We ran r2SCAN on RhNiAl [P3m1] (remark: doubtful) and found that its c$_{44}$ is 82.45 GPa, its Poisson's ratio from the Hill-averaged bulk and shear moduli is 0.278, its v$_{L}$ (polycrystal) is 6.106 km s⁻¹, its transverse wave speed c$_{T}$ in a polycrystalline solid is 3.386 km s⁻¹ and its Debye temperature (elastic) is 476.1 K. When Rh$_{2}$CuAl$_{4}$ [No. 166] is calculated with MACE-MPA-0 (machine-learned potential), the c$_{44}$ is 32.50 GPa, the Poisson's ratio from the Hill-averaged bulk and shear moduli is 0.346, the v$_{L}$ (polycrystal) is 5.893 km s⁻¹, the transverse wave speed c$_{T}$ in a polycrystalline solid is 2.857 km s⁻¹ and the Debye temperature (elastic) is 390.2 K. When HfPdCdAl [F-43m] is calculated with r2SCAN, the c$_{44}$ is 49.73 GPa and the Poisson's ratio from the Hill-averaged bulk and shear moduli is 0.420. When Ba$_{3}$As$_{2}$S$_{8}$ [No. 164] is calculated with PET-MAD-S 1.6+D3(BJ) (machine-learned potential), the c$_{44}$ is 15.24 GPa, the Poisson's ratio from the Hill-averaged bulk and shear moduli is 0.297, the v$_{L}$ (polycrystal) is 3.840 km s⁻¹, the transverse wave speed c$_{T}$ in a polycrystalline solid is 2.064 km s⁻¹ and the Debye temperature (elastic) is 230.3 K. When Ti$_{5}$AlC$_{2}$ [No. 187] is calculated with PET-OMAD-S (machine-learned potential), the c$_{44}$ is 63.49 GPa, the Poisson's ratio from the Hill-averaged bulk and shear moduli is 0.244, the v$_{L}$ (polycrystal) is 7.274 km s⁻¹, the transverse wave speed c$_{T}$ in a polycrystalline solid is 4.234 km s⁻¹ and the Debye temperature (elastic) is 583.9 K. We ran SevenNet-l3i5 (machine-learned potential) on W$_{2}$TiTa$_{2}$C$_{5}$ [No. 160] and found that its c$_{44}$ is 147.3 GPa, its Poisson's ratio from the Hill-averaged bulk and shear moduli is 0.330, its v$_{L}$ (polycrystal) is 5.927 km s⁻¹, its transverse wave speed c$_{T}$ in a polycrystalline solid is 2.983 km s⁻¹ and its Debye temperature (elastic) is 450.8 K. When Ni$_{5}$GaAs [No. 123] is calculated with PET-OMat-S (machine-learned potential), the c$_{44}$ is 100.5 GPa, the Poisson's ratio from the Hill-averaged bulk and shear moduli is 0.321, the v$_{L}$ (polycrystal) is 5.559 km s⁻¹, the transverse wave speed c$_{T}$ in a polycrystalline solid is 2.857 km s⁻¹ and the Debye temperature (elastic) is 413.2 K. When AgAuZnSiTe4 [I-4] is calculated with PBEsol, the c$_{44}$ is 25.06 GPa, the Poisson's ratio from the Hill-averaged bulk and shear moduli is 0.354, the v$_{L}$ (polycrystal) is 3.423 km s⁻¹, the transverse wave speed c$_{T}$ in a polycrystalline solid is 1.625 km s⁻¹ and the Debye temperature (elastic) is 177.3 K. When SmSeF [No. 129] is calculated with SevenNet-l3i5 (machine-learned potential), the c$_{44}$ is 41.84 GPa, the Poisson's ratio from the Hill-averaged bulk and shear moduli is 0.310, the v$_{L}$ (polycrystal) is 4.559 km s⁻¹, the transverse wave speed c$_{T}$ in a polycrystalline solid is 2.393 km s⁻¹ and the Debye temperature (elastic) is 298.0 K. When MgPb$_{3}$Sn$_{2}$Te$_{6}$ [No. 156] is calculated with PET-OMat-S (machine-learned potential), the c$_{44}$ is 29.69 GPa, the Poisson's ratio from the Hill-averaged bulk and shear moduli is 0.295, the v$_{L}$ (polycrystal) is 3.041 km s⁻¹, the transverse wave speed c$_{T}$ in a polycrystalline solid is 1.639 km s⁻¹ and the Debye temperature (elastic) is 169.6 K. We ran PET-MAD-S 1.6 (machine-learned potential) on Rb$_{3}$AlF$_{6}$ [No. 87] (remark: doubtful: the cell is unstable against strain in DFT) and found that its c$_{44}$ is 0.34 GPa and its Poisson's ratio from the Hill-averaged bulk and shear moduli is 0.421. When MoPt$_{5}$ [No. 189] is calculated with MACE-MPA-0 (machine-learned potential), the c$_{44}$ is 63.15 GPa, the Poisson's ratio from the Hill-averaged bulk and shear moduli is 0.361, the v$_{L}$ (polycrystal) is 4.372 km s⁻¹, the transverse wave speed c$_{T}$ in a polycrystalline solid is 2.038 km s⁻¹ and the Debye temperature (elastic) is 273.3 K. When Ti$_{4}$RuCo$_{4}$Ni [No. 123] is calculated with PET-OMat-S (machine-learned potential), the c$_{44}$ is 74.43 GPa, the Poisson's ratio from the Hill-averaged bulk and shear moduli is 0.305, the v$_{L}$ (polycrystal) is 6.011 km s⁻¹, the transverse wave speed c$_{T}$ in a polycrystalline solid is 3.181 km s⁻¹ and the Debye temperature (elastic) is 450.5 K. We ran HSE06 on NbCo$_{4}$Ge$_{3}$ [No. 139] (remark: doubtful: it relaxed to a cell whose proportions differ from the given one's by over 8%) and found that its c$_{44}$ is -48.03 GPa and its maximum local spin moment is 1.406 μ_B. When Ca2LiZn3Al4 [P-4m2] is calculated with MACE-MPA-0 (machine-learned potential), the c$_{44}$ is 33.13 GPa, the Poisson's ratio from the Hill-averaged bulk and shear moduli is 0.292, the v$_{L}$ (polycrystal) is 4.963 km s⁻¹, the transverse wave speed c$_{T}$ in a polycrystalline solid is 2.690 km s⁻¹ and the Debye temperature (elastic) is 330.0 K. We ran PBEsol on ScMnGe [No. 129] and found that its c$_{44}$ is 63.73 GPa, its Poisson's ratio from the Hill-averaged bulk and shear moduli is 0.265, its v$_{L}$ (polycrystal) is 5.871 km s⁻¹, its transverse wave speed c$_{T}$ in a polycrystalline solid is 3.320 km s⁻¹ and its Debye temperature (elastic) is 435.8 K.